Rh2TiAl (I4/mmm); r²SCAN; elastic modulus c11 318 GPa; elastic modulus c12 157 GPa; elastic modulus c13 173 GPa; elastic modulus c33 294 GPa; elastic modulus c44 111 GPa; elastic modulus c66 155 GPa